| Compound | Symmetry | Method | net magnetization [μ_B/atom] |
|---|---|---|---|
| W₂PSe₄Cl₃ | R3, No. 146 | r2SCAN+rVV10 | 0.00 |
| rhombohedral Sb2Te3 | R-3m | rev-vdW-DF2 | 0.00 |
| Rh₅Cd₂In₃₇ | P422, No. 89 | DFT (r2SCAN) | 0.00 |
| GaZr₂AsTe₂ | P-4m2, No. 115 | DFT (r2SCAN) | 0.00 |